Simulation summary

compound, space group, functional, nearest neighbours (Ru–Al) [Å], nearest neighbours (Zr–Ru) [Å]
Al5Ru6Zr, #71, r2SCAN, 2.57, 2.68